We ran HISS on a Si dangling bond (backed by three Si, a model of the Pb1 centre) near the interface of (001) silicon with a SiO2 overlayer (0.6 Å into the Si from interface 2, total charge 0, reaction: Si• + H2 → Si-H + H) (remark: one path at one site in one model; the products have a lower arrangement; the same calculation in HSE06 missed its lab check) and found that its reverse activation energy is 0.07 eV and its total-energy change from initial to final state is 0.95 eV.

We ran HSE06 on r2SCAN geometries on an O atom (bonded to 1 Ga and 2 Zn; 2.82 Å from the defect) at an O vacancy (charge +2; the missing O was bonded to 2 Ga and 1 Zn; nearest metals Zn at 1.9 Å, Ga at 2.2 Å, Zn at 2.5 Å, Zn at 2.6 Å and Ga at 2.9 Å) in a-InGaZnO (In:Ga:Zn = 1:1:2) (remark: such values missed their lab check; a learned potential made the glass; includes a lasting rearrangement of the glass; the sign means little, as η is near 1) and found that its ¹⁷O quadrupole coupling constant (C_Q) is -5.88 MHz.

When Cu2BaAs2 [I4/mmm] (r2SCAN structure) is calculated with PBEsol + Boltzmann transport with a constant mean free path (remark: the same calculation in r2SCAN missed its lab check), the apparent Hall density at T = 295 K based on the magnitude of the average R_H is 7.24 ×10²² cm⁻³ and the Hall mobility per nm of mean free path at 295 K is 0.592 cm²/Vs.

We ran one-shot HSE06 on r2SCAN+rVV10 orbitals and geometries on a free-standing wurtzite (P6_3mc) ZnO(10-10) slab with 6 cation layers (at -2% biaxial strain, bare) (remark: not checked against measurements; the k-mesh can miss a band edge) and found that its E_ea relative to the bulk conduction-band edge (mean of both sides) is 4.75 eV.

We ran HSE06 on r2SCAN geometries on an O atom (bonded to 3 In at 2.01 to 2.13 Å) in In-Zn-O in the amorphous phase (In:Zn at. ratio 5:1) (defect-free, quenched sample 1) (remark: such values missed their lab check; a learned potential made the glass) and found that its ¹⁷O quadrupole coupling constant (C_Q) is 6.08 MHz.

We ran ωB97X-D3(BJ) on gaseous SnHI (name: hydridoiodotin) and found that its harmonic wavenumber of normal mode 1 of 3 in order of increasing frequency is 217 1/cm, its harmonic wavenumber of normal mode 2 of 3 in order of increasing frequency is 586 1/cm and its harmonic wavenumber of normal mode 3 of 3 in order of increasing frequency is 1776 1/cm.

When an O atom (bonded to 2 In, 1 Ga and 1 Zn; 3.87 Å from the defect) at an O vacancy holding one H (charge -1; as H on metal; the missing O was bonded to 2 Ga and 2 Zn; nearest metals Zn at 2.0 Å, Ga at 2.0 Å, Zn at 2.0 Å, Ga at 2.4 Å and Zn at 3.3 Å) in amorphous form of InGaZnO4 is calculated with HSE06 on r2SCAN geometries (remark: such values missed their lab check; a learned potential made the glass; metals trap two of the electrons, and in HSE06 such forms are almost never as stable as charge +1), the ¹⁷O quadrupole coupling constant (C_Q) is -3.16 MHz.

We ran r2SCAN-D4//ωB97X-D3(BJ) on the gas-phase ion-pair formation e⁻ + Si(OMe)2(OtBu) → Si(OMe)(OtBu)⁺ + OCH3⁻ + e⁻ (remark: not checked against measurements) and found that its thermodynamic energy threshold E_thr at 0 K is 9.43 eV.

We ran LAK on r2SCAN geometries on an O atom (bonded to 2 Ga and 1 Zn; 3.28 Å from the defect) (the higher in coupling of 2 such) at interstitial H (charge -1; as a hydroxyl; nearest metals Ga at 2.4 Å, Zn at 2.5 Å, Zn at 2.5 Å, Ga at 2.8 Å and In at 3.0 Å) in amorphous In-Ga-Zn oxide (In:Ga:Zn = 1:4:1) (remark: such values missed their lab check; a learned potential made the glass; it may ionize in a larger cell; metals trap two of the electrons, and in HSE06 such forms are almost never as stable as charge +1) and found that its ¹⁷O quadrupole coupling constant (C_Q) is 4.13 MHz.

We ran r2SCAN+rVV10 on a free-standing wurtzite (P6_3mc) AlN(10-10) slab with 6 cation layers (at -2% biaxial strain, bare) (remark: not checked against measurements) and found that its mean cation q_Bader (cation layer 1 from the surface, two-face average) is 2.38 e, its mean cation q_Bader (cation layer 2 from the surface, two-face average) is 2.42 e and its mean cation q_Bader (cation layer 3 from the surface, two-face average) is 2.42 e.

We ran transition-state theory on r2SCAN+rVV10 on the reaction O-H* + MoCl5 → O-MoCl4* + HCl on amorphous WO3 with 4.1 OH per nm² (a model of tungsten's native oxide) (1.46 nm² cell, gas at 10 Pa) (remark: this method missed its lab check on sticking probabilities; a lower path may exist; one patch of a glass that a learned potential made) and found that its Arrhenius activation energy referenced to the adsorbed state at 250 °C is 1.19 eV, its log10(ν / s⁻¹) of the reaction out of the adsorbed state at 250 °C is 13.8, its log10 of the surface reaction rate constant relative to the adsorbed state, k in s⁻¹, T = 250 °C is 2.3, its lg(k_rev/s⁻¹), T = 250 °C is 12.1 and its log10 of the reactive sticking probability at 250 °C is -3.5.

We ran r2SCAN+rVV10//rev-vdW-DF2 on the reaction Ta((CH3)3CN)(CH3NCH2)(N(CH3)2)2* → Ta((CH3)3CN)(N(CH3)2)2* + CH3NCH2* on Al-terminated Al3Ta(110) (remark: the same calculation in rev-vdW-DF2 missed its lab check; the saddle has no imaginary mode on a rigid slab) and found that its forward activation barrier from the adsorbed reactant is 1.27 eV.

We ran r2SCAN+rVV10//rev-vdW-DF2 on the reaction HCl* + O* → OH* + Cl* on Ni/Si-terminated NiSi(111) precovered with 10.4 O per nm² (1.16 nm² cell) (remark: the same calculation in rev-vdW-DF2 missed its lab check on clean surfaces' barriers; the layer has a lower arrangement that the search missed; the surface itself rearranges; the layer rearranges into a higher form than its reference, and a lower one may exist; the search may have missed a lower arrangement of the layer; may include a further rebuilding of the surface; it binds differently on the clean surface; the top lies below the separated reactants or products) and found that its E_TS(covered) − E_TS(clean), both relative to the gas phase is -0.57 eV.

We ran PBEsol + Boltzmann transport with a constant mean free path on Ta3Li2N5 [C2/m] (r2SCAN structure, axes b < c < a) (remark: the same calculation in r2SCAN missed its lab check; so anisotropic that a polycrystal's value can lie far from the mean) and found that its ordinary ⟨R_H⟩ (295 K, B → 0, orientation average) is -3.19 ×10⁻¹⁰ m³/C.

When gaseous ZrF (name: zirconium monofluoride) is calculated with B2GP-PLYP-D3(BJ)//ωB97X-D3(BJ) (remark: not checked against measurements; spin-contaminated), the VDE of the anion is 0.82 eV.

When an O atom (bonded to 3 In and 1 Zn; 3.68 Å from the defect) at an O vacancy holding one H (charge +1; as H on metal; the missing O was bonded to 2 In, 1 Ga and 1 Zn; nearest metals Ga at 2.0 Å, Zn at 2.2 Å, In at 2.4 Å, In at 2.6 Å and In at 2.8 Å) in a-InGaZnO (In:Ga:Zn = 4:1:1) is calculated with HSE06 on r2SCAN geometries (remark: such values missed their lab check; a learned potential made the glass), the ¹⁷O quadrupole coupling constant (C_Q) is 1.29 MHz.

When SiHF2 adsorbed on the W(110) surface is calculated with r2SCAN+rVV10//rev-vdW-DF2 (remark: the same calculation in rev-vdW-DF2 missed its lab check), the E_f [HF(g)/SiH4(g)/H2(g) reference] is -4.64 eV.

When a Zn atom (bonded to 4 O; 3.95 Å from the defect) at interstitial H (charge -1; as H on metal; nearest metals Zn at 1.7 Å, In at 1.9 Å, Zn at 2.5 Å, In at 2.9 Å and Zn at 3.2 Å) in amorphous In-Ga-Zn oxide (In:Ga:Zn = 1:1:4) is calculated with LAK on r2SCAN geometries (remark: such values missed their lab check; a learned potential made the glass; usually not the lowest form at this charge), the nuclear quadrupole coupling constant C_Q of ⁶⁷Zn is 22.9 MHz.

We ran RPBE//r2SCAN+rVV10 on the reaction SiH2Cl2(g) → SiHCl2* + H* (dissociative adsorption) at neighbouring atoms of two dimers in one row (bare Si and bare Si) on clean Si(001)-2×1 (2.36 nm² cell) (remark: not checked against measurements; the path was followed in a higher electronic state) and found that its product energy referenced to the separated reactants is -1.33 eV.

We ran LAK on r2SCAN geometries on an O atom (bonded to 1 In, 1 Ga and 1 Zn at 1.92 to 2.03 Å) in a-InGaZnO (In:Ga:Zn = 1:2:1) (defect-free, quenched sample 3) (remark: such values missed their lab check; a learned potential made the glass) and found that its ¹⁷O quadrupole coupling constant (C_Q) is 3.32 MHz.

When Mo(CO)6 adsorbed on a full inhibitor layer of bis(dimethylamino)dimethylsilane (bound by SiMe2(NMe2)2 → SiC6H17N2* + ½ H2; 2.0 per nm²), less one molecule per cell, on bare Mo(110) slab (1.54 nm² cell, gas at 10 Pa) is calculated with transition-state theory on rev-vdW-DF2//r2SCAN+rVV10 (remark: not checked against measurements; with estimated vibrations), the log10 of the equilibrium fractional coverage of the molecular (non-dissociated) precursor state at 250 °C, ignoring its reactions is -10.5.

When As on Si's site next to interstitial F in alpha-quartz SiO2 [P3221] (charge -1, spin 1/2, about C1 symmetry, nucleus: O with 1 Si at 1.59 Å and 1 As at 1.85 Å, 1.85 Å from the atom with the most spin) is calculated with DD-PBE0 on HSE06 geometries (remark: this charge is never the stable one; the sign means little, as η is near 1), the ¹⁷O C_Q is -5.65 MHz.

We ran ωB97M-V//ωB97X-D3(BJ) on the gas-phase dissociation HfBr(NMe2)2⁺ → Hf(NMe2)2⁺ + Br (remark: not checked against measurements) and found that its ΔE of dissociation at 0 K is 4.31 eV.

When AbA/BcB/CaC/AbA/BcB-stacked 5L MoS2 (sites lettered from the bottom, anions in capitals) is calculated with LDA (remark: not checked against measurements; the LDA lacks long-range dispersion), the E_b per interface is 12.60 meV/Å^2.

We ran r2SCAN ΔSCF on r2SCAN+rVV10 geometries on a C atom (in C4O4W; bonded to O and W, and to Ru of the surface) of reacted W(CO)6 (split into C4O4W (on Al and Ru) and 2 × CO (on Ru)) on clean RuAl(110) (coverage 1.00 per nm²) (remark: its lab check passed, but had no case like this; other products may be lower) and found that its C 1s core-level binding energy relative to E_F (calibrated against one experimental peak) is 285.11 eV.

We ran r²SCAN on an O atom (bonded to 2 In and 1 Ga; 3.59 Å from the defect) at an O vacancy (charge 0; the missing O was bonded to 1 In and 2 Ga; nearest metals Ga at 1.6 Å, Ga at 1.7 Å, In at 2.2 Å, In at 3.3 Å and Ga at 3.5 Å) in amorphous In-Ga oxide (In:Ga = 1:2) (remark: such values missed their lab check; a learned potential made the glass) and found that its ¹⁷O quadrupole coupling constant (C_Q) is 4.92 MHz and its η_Q is 0.85.

We ran r2SCAN+rVV10 on hydroxylated bixbyite Y2O3(111) (3.1 bridging OH per nm²) with adsorbed CF2 (coverage 0.52 per nm², reacted: split into CO (with O from the surface, on Y) and 2 × F (on Y), 2 C-F bonds opened) (remark: not checked against measurements; other products may be lower) and found that its energy change on reactive adsorption of the gas-phase molecule (negative if exothermic) is -5.27 eV.

We ran PBE0-D3(BJ)//ωB97X-D3(BJ) on the dissociative attachment process e + WO2F2 → O⁻ + WOF2 in the gas phase (remark: not checked against measurements) and found that its thermodynamic energy threshold E_thr at 0 K is 5.68 eV.

We ran RPBE//rev-vdW-DF2 on *Al(CH3)ClI → *Al(CH3)I + *Cl on Al3Ti(110) (Al-terminated) (remark: this method puts whole depositions too far uphill) and found that its reaction energy with each species adsorbed separately is 0.12 eV.

When RuO4 adsorbed on a full inhibitor layer of 1,2,4-triazole (bound by triazole → C2H2N3* + ½ H2; 5.4 per nm²), less one molecule per cell, on bare Cu(111) (1.48 nm² cell) is calculated with r2SCAN+rVV10 (remark: not checked against measurements; the inhibitors move aside, over an unknown barrier), the molecular E_ads, negative for exothermic adsorption is -3.45 eV.

We ran r²SCAN on the Σ5 (110)/(7-10)[001] asymmetric tilt grain boundary in rock-salt TiN and found that its d_min(N-N) is 2.78 angstrom, its smallest distance between an nitrogen atom and any titanium atom is 1.94 angstrom and its d_min(Ti-Ti) is 2.76 angstrom.

We ran r2SCAN on HSE06 geometries on the point defect Cr_Hf in baddeleyite-type HfO2 (charge -2, spin 2, about C1 symmetry, nucleus: Cr with 4 O at 1.98 to 2.13 Å, part of the defect and with the most spin) (remark: not checked against measurements) and found that its ⁵³Cr quadrupole coupling constant is -10.8 MHz.